MACE-MPA-0 (machine-learned potential) gives TaZr3Si4 (#6) a bulk modulus of 161 GPa.